| Compound | System | Functional | Remark | Shortest Cu_ads–Cu_surf distance [Å] | Closest Cu(ads)–Al(surf) contact [Å] | Closest O(ads)–Al(surf) contact [Å] | Closest C(ads)–Al(surf) contact [Å] | Closest F(ads)–Al(surf) contact [Å] | Cu–O bond distance in the adsorbate [Å] |
|---|---|---|---|---|---|---|---|---|---|
| Cu(hfac)2 adsorbed on Al-terminated θ-CuAl2(001) precovered with 1.1 hfac per nm² | 1.83 nm² cell, hfac: hexafluoroacetylacetonate | rev-vdW-DF2 | the surface itself rearranges; the layer rearranges into a higher form than its reference, and a lower one may exist | 2.42 | 2.51 | 1.77 | 2.09 | 2.14 | 2.10 |